wurtzite-type Zn<sub>0.67</sub>Mg<sub>0.33</sub>O containing Ce at 4.17% of cation sites and charge-balancing cation vacancies at 4.17% of cation sites, fully relaxed, single Zn<sub>28</sub>Mg<sub>16</sub>Ce<sub>2</sub>O<sub>48</sub> SQS, single domain by r2SCAN+rVV10 (remark: not checked against measurements) -> stress-form piezoelectric constant (e33) 1.38 C m⁻², stress-form piezoelectric constant (e31) -0.43 C m⁻², stress-form piezoelectric constant (e15) -0.39 C m⁻², effective piezoelectric stress coefficient e<sub>31</sub>,f of a clamped film -1.41 C m⁻²
dimerized Si(100) (2×1) with a single Cl chemisorbed on every dimer atom, one impact of a neutral 50 eV Ar atom, incident at 75° from the normal, on a line that passes 1.52 Å from Cl 1.9 Å above the top and 0.90 Å from Cl 1.9 Å above the top, slab at 0 K, depths below the host's highest atom, negative above it by r2SCAN molecular dynamics (remark: one trajectory, not a mean) -> total kinetic energy of the slab atoms after 119.5 fs 3.07 eV, total kinetic energy of the slab atoms after 159.9 fs 3.14 eV, total kinetic energy of the slab atoms after 411.9 fs 3.85 eV
gas-phase dissociative electron attachment e⁻ + 4-ClC6H4NH2 → C6H4Cl (SMILES Clc1cc[c]cc1) + NH2⁻, parent molecule: 4-chloroaniline by B2GP-PLYP-D3(BJ)//ωB97X-D3(BJ) (remark: not checked against measurements) -> reaction threshold energy from thermochemistry at 0 K 3.80 eV
the reaction SiBrCl2* → SiBrCl* + Cl* on Si-terminated tetragonal WSi2(112) by optB88-vdW//rev-vdW-DF2 (remark: not checked against measurements) -> ΔE<sub>rxn</sub> (species adsorbed separately) -0.36 eV
reaction MoBr<sub>5</sub>(g) + e⁻ → MoBr<sub>4</sub>⁺(g) + Br⁻(g) + e⁻ by B2GP-PLYP-D3(BJ)//ωB97X-D3(BJ) (remark: not checked against measurements) -> reaction threshold energy from thermochemistry at 0 K 6.42 eV
adsorbed CoF<sub>2</sub> on Si-terminated CoSi<sub>2</sub>(111) by rev-vdW-DF2 (remark: this method missed its lab check; some starts fell apart, so it may be short-lived) -> adsorption energy E<sub>ads</sub> (negative = bound) -2.96 eV, ΔE<sub>f</sub> (vs. Co(s), HF(g), H<sub>2</sub>(g)) -0.48 eV
anatase TiO2 with 1 Ca for Ti and 2 interstitial H in 16 formula units, lowest arrangement found, stress-free, space group C2, the ideal anatase cell's axes a ≤ b by GGA-PBEsol (remark: not checked against measurements; includes local shifts around the defects) -> avg. Ti polar shift ∥ a 0.009 angstrom, polar displacement parallel to b averaged over titanium sites 0.009 angstrom, avg. Ti polar shift ∥ c 0.000 angstrom, ionic polarization calculated from formal charges 0.5 μC/cm²
NH<sub>2</sub>/NH-terminated amorphous Si<sub>3</sub>N<sub>4</sub> (4.3 NH<sub>2</sub>/nm², 4.3 NH/nm²), reaction Mo(CO)6 → Mo(CO)5* + CO at a full inhibitor layer of CF3COOH (bound by CF3COOH + NH2* → C2O2F3* + NH3; 3.4 per nm²), in-plane cell area 1.16 nm² by ωB97M-V//r2SCAN+rVV10 (remark: not checked against measurements; its edge-sharing tetrahedra may be unusually reactive; one patch of a glass that a learned potential made; the slab has a lower form) -> reaction energy from the separated reactants to the adsorbed products 0.80 eV, reaction energy between isolated reactants and isolated products 0.92 eV
Ga<sub>2</sub>O<sub>3</sub> in the amorphous state, Ga atom (bonded to 5 O; 3.37 Å from the defect) at an O vacancy holding one H (charge +1; as H on metal; the missing O was bonded to 3 Ga; nearest metals Ga at 1.7 Å, Ga at 2.5 Å, Ga at 2.6 Å, Ga at 3.6 Å and Ga at 3.6 Å) by r²SCAN (remark: not checked against measurements; a learned potential made the glass; includes a lasting rearrangement of the glass; without the cell's charged background, about 0.2 eV higher per unit of positive charge; with the core hole its sign may differ) -> initial-state Ga 1s core-level shift (CLS) from the mean Ga binding energy in the defect-free film -0.34 eV, initial-state Ga 1s core-level shift (CLS) from the same atom's binding energy in the pristine structure -0.06 eV
amorphous TiO<sub>2</sub> surface bearing 4.1 OH groups per nm², reaction O-H* + Ru(EtCp)2 → O-Ru(EtCp)* + EtCpH (Ru(EtCp)2 = bis(ethylcyclopentadienyl)ruthenium) at a full inhibitor layer of 3-hexyne (bound by hexyne + H* → C6H11*; 2.7 per nm²), lateral cell area 1.46 nm², under 10 Pa of gas by transition-state theory on optB88-vdW//r2SCAN+rVV10 (remark: not checked against measurements; an unconfirmed saddle; one patch of a glass that a learned potential made; with estimated vibrations) -> log10(k/s⁻¹) from the adsorbed state at 250 °C -17.7
gaseous RuS, name: ruthenium monosulfide by ωB97M-V//ωB97X-D3(BJ) (remark: not checked against measurements; a ground state's spin is unsure) -> AIE 8.34 eV
the reaction MoF5* + Zn* → MoF4* + ZnF* on Mo(110) by RPBE//rev-vdW-DF2 (remark: this method puts whole depositions too far uphill) -> ΔE<sub>rxn</sub> (species adsorbed separately) -0.19 eV
gas-phase reaction CHCl3 → CHCl2 + Cl by a collision-limit estimate on r2SCAN-D4//PBE0-D3(BJ) (remark: not checked against measurements) -> upper-limit estimate of log10(k<sub>∞</sub> / s⁻¹) at T = 200 °C -14.7, upper-limit estimate of log10(k<sub>∞</sub> / s⁻¹) at T = 300 °C -9.1, upper-limit estimate of log10(k<sub>∞</sub> / s⁻¹) at T = 400 °C -5.1
IrO2 (space group P42/mnm), F trapped at a vacancy of O, F next to 3 Ir and 1 O by r²SCAN (remark: rough, from a coarse k-mesh) -> relaxation volume 2.6 Å^3
Sc-doped wurtzite GaN with Sc on 41.7% of cation sites, film orientation (0001), biaxial strain -3%, one Ga<sub>28</sub>Sc<sub>20</sub>N<sub>48</sub> SQS, switching path: uniform, via layered hexagonal by LDA (remark: the same calculation in r2SCAN+rVV10 missed its lab check; real films switch at far lower fields) -> intrinsic switching field from the maximum slope of the energy path, forward 33.4 MV/cm, homogeneous-switching coercive field from the path's steepest slope, backward 33.4 MV/cm
initially bare amorphous HfO2, after adsorbing 7.5 HF per nm², reaction HF(g) → HF(surface, split or whole), 1.20 nm² cell by RPBE//r2SCAN+rVV10 (remark: not checked against measurements; a rebuilt layer, which a real surface needn't reach; one patch of a glass that a learned potential made) -> integral reaction energy at this coverage, averaged from zero coverage -1.13 eV, incremental reaction energy, averaged from 5.0 per nm² up to this coverage -0.93 eV
isolated neutral Ar–Ba atom pair, lowest state found, head-on (180° c.m. scattering), c.m. energies by scalar-relativistic LDA (remark: not checked against measurements) -> minimum interatomic separation R<sub>min</sub> in a collision at 1000 eV 0.598 angstrom, minimum interatomic separation R<sub>min</sub> in a collision at 3000 eV 0.4081 angstrom
Ta-O bond breaking by acid hydrolysis (H<sub>3</sub>O⁺, aqueous) in the TaO(OH)<sub>2</sub>-OTaO(OH)<sub>2</sub> cluster model of Ta<sub>2</sub>O<sub>5</sub>, no further explicit waters, etchant at 1 mol/L, hydrolysis by r2SCAN-D4/SMD//B3LYP-D4 (remark: this method missed its lab check; the metal has fewer neighbors than in many solids, so may react far more easily than its film; the metal may hold too few waters; with so few waters the separated reactants lie too high, so the etchant seems too reactive; ωB97M-V's barriers on metals are below measured ones; forms with a further bridge, which can be much lower, were left out) -> maximum Gibbs energy rise from the reactants or any minimum to a later transition state at 25 °C 56.8 kJ mol⁻¹, log10 of the per-bond transition state theory rate in s⁻¹ at 25 °C in 1 M etchant 2.8
diamond (C), substitutional O dopant paired with a substitutional O dopant, in the q = -2 charge state by r²SCAN (remark: such values missed their lab check) -> C 1s binding-energy shift from the defect-free crystal in the initial-state approximation (average of 4 atoms 2.0 Å from the defect center) -0.28 eV, C 1s binding-energy shift from the defect-free crystal in the initial-state approximation (average of 2 atoms 2.2 Å from the defect center) -5.15 eV, initial-state C 1s core-level binding energy shift relative to the pristine crystal, averaged over 4 atoms at 2.7 Å from the defect center (lower value of 2 inequivalent site types at that distance) -1.98 eV, initial-state C 1s core-level binding energy shift relative to the pristine crystal, averaged over 4 atoms at 2.7 Å from the defect center (higher value of 2 inequivalent site types at that distance) -1.65 eV, initial-state C 1s core-level binding energy shift relative to the pristine crystal, averaged over 2 atoms at 3.2 Å from the defect center (lower value of 2 inequivalent site types at that distance) -1.88 eV, initial-state C 1s core-level binding energy shift relative to the pristine crystal, averaged over 4 atoms at 3.2 Å from the defect center (higher value of 2 inequivalent site types at that distance) -1.33 eV
gas-phase reaction vtms → Si(CH3)3 + CH2CH, vtms: vinyltrimethylsilane, SiC5H12 by ωB97M-V//PBE0-D3(BJ) (remark: not checked against measurements) -> Δ<sub>r</sub>H(298 K) 426.5 kJ mol⁻¹
reaction Al(CH3CH(CH2)CH3)2(EtCp)* → Al(CH3CH(CH2)CH3)(EtCp)* + CH3CH(CH2)CH3* on Al/Ir-terminated IrAl(110) by optB88-vdW//rev-vdW-DF2 (remark: this method puts whole depositions too far uphill) -> ΔE<sub>rxn</sub> (species adsorbed separately) -0.42 eV
SiO2 on the polar faces of 4H-SiC, Si dangling bond (backed by three O) (charge 0; spin moment 1 μB; 4.6 Å into the amorphous SiO2 from the interface at the Si face (0001) of 4H-SiC; nearest its centre are Si at 0.0 Å, O at 1.6 Å and O at 1.6 Å) in a stack by PBEsol on HSE06 geometries (remark: atoms' shifts narrowly missed their lab check; one small model of the interface) -> change in initial-state Si 2p binding energy caused by the defect at one atom 0.0 Å from its centre 0.28 eV, defect-induced initial-state O 1s binding-energy shift averaged over 2 atoms 1.6 Å from the defect center 0.09 eV, change in initial-state O 1s binding energy caused by the defect at one atom 1.7 Å from its centre 0.08 eV, change in initial-state O 1s binding energy caused by the defect at one atom 2.7 Å from its centre 0.04 eV, defect-induced initial-state Si 2p binding-energy shift averaged over 2 atoms 2.8 Å from the defect center 0.02 eV, change in initial-state Si 2p binding energy caused by the defect at one atom 3.1 Å from its centre 0.02 eV
amorphous SiO<sub>2</sub> surface with Si-CH<sub>3</sub> species at an areal density of 4.1 nm⁻², C atom (in C2H4O; bonded to H, O and C, and to C of the surface) of reacted MeCHO (turned into C3H7O (with CH3 from the slab, on Si)), surface coverage 0.69 nm⁻² by r2SCAN ΔSCF on r2SCAN+rVV10 geometries (remark: not checked against measurements; one small patch, and a learned potential made the glass; other products may be lower) -> core-level C 1s binding-energy shift (relative to C bonded to H, O and C in gaseous MeCHO) -2.81 eV, initial-state part of the C 1s shift (relative to C bonded to H, O and C in gaseous MeCHO) -1.19 eV, final-state (screening) part of the C 1s shift (relative to C bonded to H, O and C in gaseous MeCHO) -1.62 eV
Al<sub>0.25</sub>Ga<sub>0.75</sub>N capped with Si<sub>3</sub>N<sub>4</sub> on its polar surfaces, N atom (bonded to 1 Si at 1.84 Å, 1 Al at 1.91 Å and 2 Ga at 1.98 to 2.06 Å; 5.1 Å from the defect's centre; 0.7 Å into the Al0.25Ga0.75N from the interface at the N face (000-1) of Al0.25Ga0.75N) at an N vacancy (charge +3; 1.8 Å into the amorphous Si3N4 from the interface at the N face (000-1) of Al0.25Ga0.75N) in a stack by PBEsol ΔSCF on HSE06 geometries (remark: atoms' shifts narrowly missed their lab check; one small model of the interface) -> XPS binding-energy shift of N 1s from the same atom's defect-free value 2.52 eV, initial-state component of the N 1s CLS vs. the same atom in the defect-free cell 2.57 eV, screening part of the defect-induced N 1s core-level shift (same atom, with vs. without the defect) -0.05 eV
gas-phase dissociative electron attachment e⁻ + Ru(allyl)(cod) → Ru(cod) + allyl⁻, cod: 1,5-cyclooctadiene by ωB97M-V//ωB97X-D3(BJ) (remark: not checked against measurements) -> reaction threshold energy from thermochemistry at 0 K 2.33 eV
SiH<sub>2</sub>Cl<sub>2</sub>* → SiHCl<sub>2</sub>* + H* on Si-terminated C54-TiSi<sub>2</sub>(111) with 8.8 Br/nm² preadsorbed, slab cell with a surface area of 1.36 nm² by harmonic transition-state theory on rev-vdW-DF2 (remark: this method missed its lab check on clean surfaces' barriers; the layer has a lower arrangement that the search missed; the surface itself rearranges; counts from the reactant's rearranged layer; the top may be too high, as its layer is in a higher form than the reactant's; the search may have missed a lower arrangement of the layer; may include a further rebuilding of the surface; the layer is metastable) -> log10 of the unblocked reaction probability per gas-surface encounter at 300 °C (no blocking by the layer) -16.8
ZrO<sub>2</sub> in space group Pca2₁ (No. 29), (011) film, ε<sub>xx</sub> = ε<sub>yy</sub> = -1% by r2SCAN+rVV10 (remark: not checked against measurements) -> unit-cell edge length a 5.218 angstrom, b-axis lattice parameter 5.063 angstrom, c lattice parameter 5.077 angstrom
gas-phase dissociative electron attachment e⁻ + Si(CH2tBu)F3 → Si(CH2tBu)F2 + F⁻ by PBE0-D3(BJ)//ωB97X-D3(BJ) (remark: not checked against measurements) -> reaction threshold energy from thermochemistry at 0 K 3.52 eV
bilayer of GaSe-type In2SSe (Se-In-In-S from the bottom) on InSe in AbbA CaaC stacking, anion positions in capital letters, lowest plane first, strained to remove the lattice mismatch by HSE06-D3(BJ) on r2SCAN+rVV10 geometries (remark: not checked against measurements; sensitive to the layer spacing, which this method didn't relax) -> relative energy with respect to AbbA BccB stacking -0.39 meV per unit cell
aqueous [Ta(C10H12N2O8)(OH)(H2O)], square antiprismatic, singlet, ligand bound by 2 amine N and 4 carboxyl O; ligand, in any protonation state: ethylenediaminetetraacetate by B3LYP-D4/C-PCM with no outer waters -> bond distance from tantalum to the nearest carboxyl oxygen of the ligand 2.037 angstrom, longest bond distance between Ta and a carboxyl O of the ligand 2.072 angstrom, shortest bond length from Ta to the ligand's amine N 2.417 Å, longest bond length from Ta to the ligand's amine N 2.474 Å, Ta–O(hydroxo) bond length 1.961 angstrom, Ta–OH₂ distance 2.303 angstrom
amorphous InGaZnO4 of low density (4.75 g/cm³), In atom (neighbours O at 1.97, 2.03, 2.08 and 2.22 Å; nearest metal Zn at 2.90 Å; 2.39 Å from the defect) at an O vacancy holding two H (charge +1; as two H on metals; the missing O was bonded to 2 In and 1 Ga; nearest metals Ga at 1.7 Å, In at 2.0 Å, In at 2.4 Å, Ga at 3.3 Å and Zn at 3.9 Å) by LAK on r2SCAN geometries (remark: a learned potential made the glass; the structure isn't a minimum in HSE06; this form is never the stable one in HSE06) -> integrated s spin density within the atom's PAW sphere -0.002 electrons, p component of the local spin magnetization in the PAW sphere -0.003 electrons, on-site d spin population (PAW sphere) -0.001 electrons
wurtzite GaN (space group P63mc), vacancy of Ga next to interstitial H, net spin 1 μB at charge +1 and 2 μB at charge 0 by HSE06 (remark: the spin is unsure; may be a broken-symmetry spin state) -> ΔQ (+1/0) 1.94 amu^½ Å, max. atomic displacement, +1/0 0.21 angstrom